First-principles data

With r2SCAN+rVV10, we obtain for Ta3TeCl7 [P-3m1] an energy of formation of -1.46 eV per atom. Calculations on MgPd12Au3 [P4/mmm] with r2SCAN yield an energy of formation of -0.17 eV per atom. With r2SCAN+U+rVV10, we obtain for K2MoOCl5 [I4mm] an energy of formation of -1.74 eV per atom. Calculations on YPd15Sb4 [P4/mmm] with r2SCAN yield an energy of formation of -0.46 eV per atom. Calculations on K3Ce2InS6 [C2/m] with r2SCAN+rVV10 yield an energy of formation of -1.77 eV per atom. Calculations on Na4LiCe3Se8 [R-3m] with r2SCAN+rVV10 yield an energy of formation of -1.71 eV per atom. Calculations on Hf6In2N [P-3m1] with r2SCAN yield an energy of formation of -0.58 eV per atom. With r2SCAN, we obtain for Tl2MnGaO6 [P1] an energy of formation of -1.38 eV per atom. Calculations on CsSbF6 [R-3] with r2SCAN yield an energy of formation of -2.80 eV per atom. Calculations on SrCuUS4 [P21/m] with r2SCAN yield an energy of formation of -1.56 eV per atom. Calculations on FeMoTe2 [P3m1] with r2SCAN+rVV10 yield an energy of formation of -0.06 eV per atom. Calculations on Zr5FeBi2 [Pbam] with r2SCAN yield an energy of formation of -0.27 eV per atom.